Calculated properties

[HSE06] vacant O site near the interface of SiO2 on 4H-SiC (0001) and (000-1), 3.1 Å into the amorphous SiO2 from interface 1, the Si face, (0001), of 4H-SiC against SiO2, at a site bonded to 2 Si (remark: one site in one model; shallow levels aren't counted): most stable defect charge state at the valence-band edge of 4H-SiC = 2 e, stable charge state at the CBM of 4H-SiC = 0.00 e